{"formula": "CaCl2", "case": "sheet", "xc": "DFT (PBEsol)", "a-axis length [Å]": 4.057, "average nearest-neighbor distance ⟨d_NN⟩ [Å]": 2.724, "thickness t measured between outermost atomic centres [Å]": 2.783, "smallest first-neighbour distance of chlorine [Å]": 2.724, "maximum distance from Cl to its first-shell neighbors [Å]": 2.724}